1. single Cu adatom on the Ta(110) surface whose outermost layer is one-quarter Ti: r²SCAN+rVV10 (remark: not checked against measurements; the slab's magnetism may be an artefact; the added element's arrangement is assumed) hopping barrier along the easiest diffusion direction 0.393 eV